First-principles data

Within r²SCAN+D3(BJ)-ATM+SOC, a neutral vacancy on the Pt sublattice (site 1 of 4) in Ca2HfPt7P3 (space group I-4m2, tetragonal) (26-atom simulation cell, with respect to the elemental phases) (remark: doubtful: it includes the strain energy of another functional's geometry) is found to have a defect formation energy of 2.13 eV. Within TPSS, a Na substitutional on Ca in CaRuO3 (space group P6322, hexagonal) (site fraction 1/6) (remark: doubtful: it includes the strain energy of another functional's geometry) is found to have an energy of substitution of 3.32 eV. Within r²SCAN+SOC, a Si substitutional on Al (site 1 of 2) in W3Mo3Al2 (space group Pmm2, orthorhombic) (site fraction 1/8) is found to have an energy of substitution of -0.15 eV. Within DFT-PBEsol, a neutral vanadium-on-Sr antisite defect in SrAgVO4 (space group P21/m, monoclinic) (28-atom simulation cell, with respect to the elemental phases) is found to have a defect formation energy of 3.91 eV. The (100) surface of SrMgHfPt2 (space group I-4m2) (8.7 Å film) was studied in DFT-r2SCAN, where its density of states N(E) averaged over approximately EF ± 0.2 eV equals 0.712 states/eV per atom. Within DFT-PBEsol, a neutral Ca-on-As antisite defect in Ca3AsP2 (space group P-62m, hexagonal) (36-atom simulation cell) (remark: doubtful: the cell isn't fully relaxed) is found to have a net spin magnetic moment per cell of 0.000 Bohr magnetons and a maximum local spin moment of 0.000 Bohr magnetons. Ni2AuSe3 (space group P-3m1, trigonal) was studied in v2-sregTM, where its density of states N(E) averaged over approximately EF ± 0.4 eV equals 0.355 states/eV per atom. Within DFT-r2SCAN, a Sb substitutional on Pt in PtTe2 (space group P-3m1, trigonal) (site fraction 1/9) is found to have a density of states N(E) averaged over approximately EF ± 0.4 eV of 0.356 states/eV per atom.